With r²SCAN on HSE06 geometries, we obtain for the Va_Y-Va_O associate in C-type yttria (charge -2, spin 1/2, on the Y site with 6 O at a mean 2.28 Å, about C1 symmetry, nucleus: O with 4 Y at 2.23 to 2.38 Å, 2.25 Å from the atom with the most spin) (remark: in a test radical the isotropic part was over 25% off the all-electron value) an isotropic ¹⁷O hyperfine constant A_iso of -10.2 MHz and an anisotropic part b of the ¹⁷O hyperfine interaction (A∥ = a_iso + 2b) of -1.63 MHz.